Calculated properties

hybrid DFT (HSE06) gives carbon replacing indium in ordered In0.25Al0.75As in P-43m, #215 (ordered alloy) a d_min(C–As), q = +1 of 2.10 angstrom, a C off-site displacement, q = +1 of 0.04 angstrom, a d_min(C–As), q = 0 of 2.16 angstrom, a C off-site displacement, q = 0 of 0.02 angstrom, a d_min(C–As), q = -1 of 2.23 angstrom and a C off-site displacement, q = -1 of 0.01 angstrom.
hybrid DFT (HSE06) predicts that carbon replacing aluminum in ordered AlSb0.75As0.25 in P-43m, #215 (ordered alloy) has a d_min(C–As), q = +1 of 2.13 angstrom, a C off-site displacement, q = +1 of 0.02 angstrom, a d_min(C–Sb), q = -1 of 2.29 angstrom and a C off-site displacement, q = -1 of 0.18 angstrom.